Computed values

formula	case	theory	remark	result
EtCOOH adsorbed on Mo(110), with half a layer of O in threefold hollows (2×1)	coverage 0.89 per nm², intact	r2SCAN+rVV10	-	shortest bond from adsorbate O to surface Mo 2.18 Å; shortest hydrogen-to-acceptor distance, O-H···O, with the H from the adsorbate 1.50 Å; largest change in carbon-oxygen bond length on adsorption -0.069 Å; largest change in oxygen-hydrogen bond length on adsorption 0.069 Å; maximum change in C–C bond length upon adsorption 0.021 Å
Hf(OEt)4 adsorbed on bare β-Mo2N(001)	coverage 0.69 per nm², intact	rev-vdW-DF2	the surface is metastable, as it has a lower form	shortest bond from adsorbate O to surface Mo 2.16 Å